| Formula | System | Functional | Remark | ¹⁷O C_Q [MHz] |
|---|---|---|---|---|
| glassy InGaZnO4 | O atom (bonded to 1 Ga and 2 Zn; 2.71 Å from the defect) at interstitial H (charge -1; as H on metal; nearest metals Zn at 1.7 Å, In at 1.9 Å, Zn at 2.7 Å, In at 2.9 Å and Ga at 3.3 Å) | LAK on r2SCAN geometries | such values missed their lab check; a learned potential made the glass; usually not the lowest form at this charge; includes a lasting rearrangement of the glass; the sign means little, as η is near 1 | -3.81 |